## bare TiN(100), tricarbonyl(1,3-cyclohexadiene)ruthenium adsorbed on a full inhibitor layer of ethanol (bound by EtOH → C2H5O* + ½ H2; 6.7 per nm²), 1.78 nm² cell, gas at 10 Pa
transition-state theory on optB88-vdW//r2SCAN+rVV10 results
remark: not checked against measurements; its electronic state is in doubt; with estimated vibrations
log10 of the fractional coverage of physisorbed or chemisorbed intact molecules in equilibrium with the gas at 250 °C, not counting reactions: -9.2

## bare W(110) slab, reaction Hf(MeCp)2Me(OMe) → Hf(MeCp)2(OMe)* + Me* (Hf(MeCp)2Me(OMe) = methoxo(methyl)bis(methylcyclopentadienyl)hafnium) at a full inhibitor layer of aniline (bound by aniline → C6H6N* + ½ H2; 2.7 per nm²), less one molecule per cell,, surface cell area 1.48 nm²
r2SCAN+rVV10 results
remark: not checked against measurements; a lower path may exist; an unconfirmed saddle
E_TS − E(separated reactants): -0.19 eV
transition-state energy relative to the adsorbed state: 1.04 eV
ΔE_TS, inhibited minus uninhibited surface, each at its best site: 2.90 eV

## a-HfO₂ with an OH site density of 6.7 sites/nm², reaction C2H5S* + H2O → EtSH + OH* at a full inhibitor layer of ethanethiol (bound by EtSH + OH* → C2H5S* + H2O; 3.3 per nm²), surface cell area 1.19 nm²
r2SCAN+rVV10 results
remark: one patch of a glass that a learned potential made; the reference surface relaxed to a lower form; the saddle may be that of another motion
d_TS(H–S) of the bond formed in the reaction: 1.79 Å
d_TS(O–Hf) of the bond formed in the reaction: 2.24 Å
d_TS(O–H) of the bond cleaved in the reaction: 1.06 Å
shorter of the two scissile sulfur–hafnium bond distances at the transition state: 2.69 Å
longer of the two scissile S–Hf bond lengths in the TS geometry: 4.57 Å
lower bound on the saddle-point imaginary frequency: 81 cm-1

## dried amorphous SiO2, with strained, exposed Si and 1.4 free OH per nm², reaction O-H* + Hf(NMe2)4 → O-Hf(NMe2)3* + HNMe2 (Hf(NMe2)4 = tetrakis(dimethylamido)hafnium) at a full inhibitor layer of aniline (bound by aniline → C6H6N* + H*; 1.4 per nm²), 1.45 nm² cell
optB88-vdW//r2SCAN+rVV10 results
remark: not checked against measurements; one patch of a glass that a learned potential made; the slab has a lower form
reaction energy from the separated reactants to the adsorbed products: -1.92 eV
reaction energy including product desorption, relative to the separated reactants: -1.67 eV

## bare Ru(0001), reaction MoO2Cl2 → MoOCl2* + O* at a full inhibitor layer of butanal (bound by butanal → C4H7O* + ½ H2; 3.8 per nm²), 1.57 nm² cell, gas at 10 Pa
transition-state theory on optB88-vdW//r2SCAN+rVV10 results
remark: not checked against measurements; a higher saddle may lie on the way; an unconfirmed saddle; the inhibitors move aside, over an unknown barrier; with estimated vibrations
base-10 logarithm of the unimolecular rate constant from the adsorbed state in s⁻¹ at 400 °C: 10.8

## bare Cu(111) slab, RuO4 adsorbed on a full inhibitor layer of 1-octanethiol (bound by OctSH → C8H17S* + ½ H2; 6.1 per nm²), less one molecule per cell,, surface cell area 1.48 nm²
r2SCAN+rVV10 results
nearest-neighbor distance from the molecule's O to surface Cu: 1.91 Å
z-position of the precursor Ru relative to the top heavy atom of the undisturbed layer: -9.1 Å
Bader net charge of the adsorbate: -1.52 e